Relaxed structures from a DFT study of La on Hf's site next to N on O's site in HfZrO4 (Pc); polar orthorhombic phase, Hf and Zr in alternate (001) planes, at a 4-fold site of O

They can include metastable forms, forms that only their symmetry keeps from distorting, and reference structures, such as a clean host or a free molecule. Many lattices were held, and may come from another functional. Learned potentials proposed many of the starting structures, and made any amorphous part.

A supercell with the defect (15 Hf, 1 La, 1 N, 63 O and 16 Zr atoms, charge +2), relaxed in r2SCAN:
96
Lattice="10.5309 0 -0.0159 -0.0154 5.0511 10.1562 5.2654 -10.1022 -0.008" pbc="T T T"
Hf 10.715 -8.98 0.043
Hf 13.351 -6.186 -0.008
Hf 5.397 -3.868 0.013
Hf 2.818 -1.135 0.035
Hf 8.077 -1.126 0.068
O 9.277 -4.834 1.121
O 6.657 -5.24 1.203
O 1.386 -0.169 1.249
O 11.915 -5.221 1.268
O 4.011 -4.835 1.26
O 6.687 -0.163 1.3
O 4.038 0.209 1.283
O 9.324 0.226 1.252
O 13.829 -7.235 1.705
O 5.954 -7.92 1.754
O 11.224 -7.924 1.796
O 8.543 -7.171 1.81
O 5.919 -2.876 1.798
O 11.148 -2.882 1.869
O 8.586 -2.151 1.871
O 3.276 -2.125 1.852
Zr 10.345 -6.211 2.447
Zr 7.714 -3.897 2.446
Zr 5.089 -6.226 2.481
Zr 12.969 -3.849 2.526
Zr 10.396 -1.108 2.487
Zr 5.039 -1.194 2.55
Zr 2.446 1.221 2.598
Zr 7.724 1.235 2.57
O 6.491 -5.268 3.769
O 11.805 -5.319 3.774
O 3.859 -4.796 3.8
O 9.173 -4.783 3.751
O 1.247 -0.318 3.81
O 6.338 -0.138 3.825
O 8.929 -0.033 3.764
O 3.812 0.225 3.863
O 14.951 -7.197 4.126
O 7.185 -7.872 4.336
O 9.82 -7.179 4.325
O 7.116 -2.95 4.251
O 12.389 -2.902 4.387
O 4.53 -2.191 4.36
O 7.161 2.157 4.38
O 9.731 -2.187 4.872
Hf 7.707 -1.211 4.939
Hf 8.069 -6.207 5.009
Hf 13.358 -6.237 4.988
Hf 5.4 -3.928 5.02
Hf 10.781 -4.044 5.084
Hf 2.804 -1.182 5.095
Hf 5.385 1.252 5.107
La 10.519 1.136 5.272
N 9.54 -1.34 6.028
O 6.646 -5.267 6.312
O 11.944 -5.348 6.322
O 14.567 -4.939 6.316
O 9.27 -4.836 6.326
O 6.827 -0.079 6.362
O 4.142 0.142 6.371
O 12.11 -0.262 6.504
O 6.09 -2.8 6.73
O 8.744 2.658 6.704
O 3.354 2.891 6.83
O 11.266 -3.061 6.882
O 3.401 -2.255 6.87
O 8.72 -2.08 6.949
O 5.933 2.201 6.951
O 0.781 2.178 7.237
Zr 10.336 -6.198 7.631
Zr 15.629 -6.239 7.646
Zr 7.701 -3.94 7.579
Zr 13.04 -3.923 7.572
Zr 5.127 -1.217 7.627
Zr 2.56 1.216 7.678
Zr 7.652 1.294 7.764
Zr 10.723 -1.442 7.927
O 9.21 0.134 8.618
O 6.517 -5.219 8.865
O 11.791 -5.238 8.918
O 14.392 -4.856 8.901
O 9.13 -4.819 8.892
O 6.48 -0.159 8.898
O 3.898 0.187 8.917
O 11.841 -0.109 8.987
O 12.277 -2.694 9.239
O 7.131 -2.812 9.315
O 4.494 -2.204 9.405
O 4.523 2.891 9.437
O 7.156 2.21 9.517
O 9.747 2.879 9.455
O 9.772 -2.212 9.597
O 1.958 2.202 9.603
Hf 5.437 -3.849 10.145
Hf 8.045 -1.155 10.089
Hf 10.718 1.23 10.135

A supercell with the defect (15 Hf, 1 La, 1 N, 63 O and 16 Zr atoms, charge +2), relaxed in HSE06:
96
Lattice="10.5309 0 -0.0159 -0.0154 5.0511 10.1562 5.2654 -10.1022 -0.008" pbc="T T T"
Hf 5.45 -8.89 -0.008
Hf 13.348 -6.183 -0.003
Hf 5.398 -3.869 0.017
Hf 10.731 -3.818 -0.006
Hf 2.818 -1.144 0.037
Hf 10.712 -8.976 0.054
Hf 8.075 -1.133 0.072
O 9.289 -4.845 1.139
O 6.67 -5.228 1.207
O 1.4 -0.156 1.25
O 9.339 0.214 1.25
O 11.929 -5.209 1.281
O 4.025 -4.849 1.266
O 6.704 -0.148 1.302
O 4.052 0.192 1.286
O 5.963 -7.907 1.744
O 13.842 -7.251 1.687
O 11.237 -7.91 1.787
O 8.558 -7.184 1.802
O 5.933 -2.86 1.778
O 3.29 -2.146 1.833
O 11.167 -2.864 1.853
O 8.603 -2.163 1.864
Zr 5.089 -6.231 2.493
Zr 10.345 -6.213 2.461
Zr 7.712 -3.894 2.455
Zr 12.971 -3.849 2.541
Zr 10.407 -1.101 2.471
Zr 5.035 -1.204 2.555
Zr 2.448 1.227 2.6
Zr 7.724 1.243 2.57
O 6.478 -5.256 3.772
O 11.795 -5.31 3.784
O 3.849 -4.807 3.809
O 9.161 -4.79 3.761
O 1.235 -0.307 3.803
O 6.33 -0.132 3.82
O 8.928 -0.039 3.757
O 3.799 0.213 3.86
O 14.931 -7.21 4.111
O 7.095 -2.929 4.231
O 7.176 -7.857 4.314
O 9.811 -7.19 4.313
O 4.513 -2.203 4.34
O 12.37 -2.889 4.367
O 7.149 2.163 4.365
O 9.698 -2.191 4.92
Hf 7.703 -1.201 4.924
Hf 8.069 -6.212 5.019
Hf 13.356 -6.247 4.998
Hf 5.398 -3.924 5.03
Hf 10.782 -4.038 5.101
Hf 2.8 -1.185 5.1
Hf 5.382 1.254 5.112
La 10.526 1.135 5.265
N 9.511 -1.354 6.052
O 11.952 -5.331 6.33
O 6.66 -5.25 6.316
O 14.576 -4.953 6.325
O 9.281 -4.848 6.34
O 6.836 -0.076 6.357
O 4.149 0.132 6.371
O 12.111 -0.252 6.506
O 6.102 -2.786 6.72
O 8.749 2.641 6.7
O 3.367 2.872 6.818
O 11.288 -3.04 6.872
O 3.413 -2.27 6.851
O 5.945 2.212 6.936
O 8.753 -2.091 6.998
O 0.792 2.198 7.201
Zr 10.335 -6.204 7.639
Zr 7.7 -3.933 7.591
Zr 13.04 -3.917 7.583
Zr 5.121 -1.222 7.628
Zr 15.631 -6.243 7.654
Zr 2.547 1.22 7.685
Zr 7.647 1.29 7.763
Zr 10.72 -1.444 7.932
O 9.195 0.133 8.638
O 6.501 -5.202 8.863
O 11.775 -5.224 8.921
O 14.376 -4.869 8.903
O 9.115 -4.834 8.895
O 6.469 -0.152 8.895
O 3.886 0.181 8.917
O 11.828 -0.101 8.993
O 12.272 -2.679 9.224
O 7.128 -2.805 9.312
O 4.485 -2.214 9.384
O 4.513 2.876 9.421
O 9.744 2.87 9.444
O 7.146 2.221 9.496
O 9.774 -2.218 9.593
O 1.941 2.215 9.574
Hf 8.051 -1.157 10.095

A supercell with the defect (15 Hf, 1 La, 1 N, 63 O and 16 Zr atoms, charge +2), relaxed in PBEsol:
96
Lattice="10.5309 0 -0.0159 -0.0154 5.0511 10.1562 5.2654 -10.1022 -0.008" pbc="T T T"
Hf 10.717 -8.982 0.046
Hf 13.353 -6.183 -0.014
Hf 5.398 -3.868 0.01
Hf 2.819 -1.136 0.031
Hf 8.079 -1.124 0.065
O 9.277 -4.832 1.136
O 6.656 -5.239 1.208
O 11.914 -5.219 1.27
O 4.011 -4.834 1.264
O 1.388 -0.164 1.253
O 6.69 -0.162 1.307
O 4.038 0.209 1.291
O 9.324 0.23 1.254
O 5.957 -7.915 1.749
O 13.834 -7.237 1.7
O 11.232 -7.921 1.797
O 8.544 -7.174 1.813
O 5.925 -2.871 1.792
O 3.281 -2.132 1.844
O 11.156 -2.873 1.858
O 8.594 -2.154 1.866
Zr 10.34 -6.21 2.444
Zr 7.71 -3.897 2.445
Zr 5.085 -6.224 2.478
Zr 12.963 -3.853 2.522
Zr 5.035 -1.195 2.547
Zr 10.397 -1.1 2.474
Zr 2.44 1.223 2.598
Zr 7.725 1.237 2.57
O 6.487 -5.269 3.77
O 11.805 -5.325 3.773
O 3.857 -4.799 3.8
O 9.168 -4.783 3.757
O 1.239 -0.316 3.811
O 6.335 -0.132 3.821
O 8.934 -0.038 3.763
O 3.808 0.223 3.865
O 14.951 -7.207 4.12
O 7.113 -2.952 4.244
O 7.179 -7.876 4.333
O 9.819 -7.178 4.318
O 12.381 -2.901 4.371
O 4.528 -2.19 4.353
O 7.162 2.151 4.38
O 9.709 -2.191 4.908
Hf 7.701 -1.206 4.929
Hf 8.068 -6.208 5.007
Hf 13.363 -6.241 4.986
Hf 5.401 -3.929 5.02
Hf 10.782 -4.049 5.083
Hf 2.801 -1.183 5.092
Hf 5.382 1.254 5.106
La 10.524 1.129 5.27
N 9.523 -1.346 6.052
O 6.645 -5.266 6.318
O 11.942 -5.346 6.326
O 14.565 -4.943 6.32
O 9.269 -4.834 6.335
O 6.818 -0.087 6.37
O 4.137 0.144 6.375
O 12.107 -0.258 6.505
O 6.098 -2.796 6.724
O 8.75 2.65 6.701
O 3.361 2.888 6.824
O 11.279 -3.05 6.866
O 3.409 -2.26 6.863
O 5.938 2.203 6.948
O 8.742 -2.081 7.003
O 0.786 2.185 7.219
Zr 10.332 -6.196 7.629
Zr 15.627 -6.239 7.644
Zr 7.698 -3.94 7.58
Zr 13.038 -3.925 7.568
Zr 5.125 -1.213 7.619
Zr 2.556 1.216 7.675
Zr 7.65 1.291 7.761
Zr 10.724 -1.449 7.934
O 9.209 0.14 8.639
O 6.515 -5.218 8.866
O 11.792 -5.235 8.919
O 14.391 -4.853 8.901
O 9.13 -4.816 8.897
O 6.477 -0.159 8.9
O 3.898 0.19 8.917
O 11.843 -0.104 8.986
O 12.273 -2.69 9.224
O 7.135 -2.813 9.313
O 4.494 -2.2 9.394
O 4.525 2.894 9.43
O 9.75 2.884 9.447
O 7.156 2.21 9.508
O 9.78 -2.206 9.614
O 1.957 2.202 9.589
Hf 5.44 -3.844 10.138
Hf 8.048 -1.151 10.088
Hf 10.715 1.229 10.132

A supercell with the defect (15 Hf, 1 La, 1 N, 63 O and 16 Zr atoms, charge +2), relaxed in RPBE:
96
Lattice="10.5309 0 -0.0159 -0.0154 5.0511 10.1562 5.2654 -10.1022 -0.008" pbc="T T T"
Hf 10.719 -8.982 0.031
Hf 13.357 -6.189 -0.016
Hf 5.4 -3.866 0.005
Hf 2.819 -1.132 0.023
Hf 8.079 -1.124 0.059
O 9.263 -4.817 1.113
O 6.645 -5.25 1.2
O 1.373 -0.179 1.247
O 11.899 -5.232 1.254
O 4 -4.82 1.254
O 6.669 -0.178 1.293
O 4.018 0.229 1.281
O 9.306 0.244 1.251
O 13.819 -7.22 1.732
O 5.944 -7.929 1.769
O 11.214 -7.937 1.816
O 8.526 -7.159 1.834
O 5.911 -2.885 1.82
O 11.13 -2.893 1.887
O 3.261 -2.11 1.873
O 8.57 -2.134 1.898
Zr 10.338 -6.21 2.43
Zr 7.715 -3.898 2.439
Zr 5.087 -6.222 2.473
Zr 12.96 -3.852 2.505
Zr 5.03 -1.188 2.535
Zr 10.392 -1.105 2.48
Zr 2.437 1.218 2.594
Zr 7.72 1.227 2.558
O 9.181 -4.776 3.735
O 6.502 -5.283 3.757
O 11.813 -5.335 3.753
O 3.863 -4.78 3.782
O 1.242 -0.324 3.808
O 6.344 -0.14 3.803
O 8.945 -0.013 3.763
O 3.819 0.235 3.853
O 14.998 -7.172 4.156
O 9.839 -7.161 4.338
O 7.149 -2.983 4.282
O 7.197 -7.906 4.366
O 12.403 -2.917 4.391
O 4.557 -2.168 4.377
O 7.189 2.134 4.394
O 9.739 -2.176 4.87
Hf 7.71 -1.21 4.918
Hf 8.065 -6.212 4.996
Hf 13.364 -6.236 4.974
Hf 5.4 -3.931 5.012
Hf 10.779 -4.052 5.063
Hf 2.8 -1.181 5.084
Hf 5.386 1.252 5.097
La 10.513 1.131 5.277
N 9.538 -1.331 6.033
O 11.932 -5.366 6.313
O 6.628 -5.291 6.31
O 14.554 -4.929 6.311
O 9.254 -4.824 6.315
O 6.812 -0.097 6.359
O 4.124 0.157 6.365
O 12.091 -0.267 6.493
O 8.741 2.663 6.715
O 6.074 -2.821 6.757
O 11.252 -3.076 6.889
O 3.389 -2.244 6.887
O 3.34 2.906 6.855
O 8.711 -2.066 6.972
O 5.921 2.188 6.97
O 0.761 2.157 7.262
Zr 10.333 -6.192 7.619
Zr 15.626 -6.237 7.636
Zr 7.697 -3.947 7.564
Zr 13.036 -3.93 7.559
Zr 5.123 -1.211 7.611
Zr 2.558 1.209 7.662
Zr 7.652 1.287 7.749
Zr 10.723 -1.444 7.917
O 9.23 0.155 8.601
O 11.807 -5.257 8.903
O 6.531 -5.237 8.857
O 9.144 -4.798 8.879
O 14.403 -4.839 8.889
O 6.488 -0.176 8.887
O 3.91 0.203 8.904
O 11.857 -0.12 8.971
O 7.156 -2.836 9.329
O 12.296 -2.72 9.252
O 4.515 -2.184 9.416
O 7.188 2.182 9.527
O 4.553 2.923 9.461
O 9.773 2.91 9.477
O 9.795 -2.183 9.622
O 1.985 2.177 9.621
Hf 5.442 -3.851 10.134
Hf 8.042 -1.152 10.081
Hf 10.716 1.227 10.112
